Crystal	Symmetry	Case	Method	Magnetic moment of Zn [μB]	Relaxation volume [Å³]	Shortest Zn-B distance [Å]
TaB2	P6/mmm, no. 191	one excess Zn atom, on a B site, having kicked out the B atom	r²SCAN	0	20.8	1.97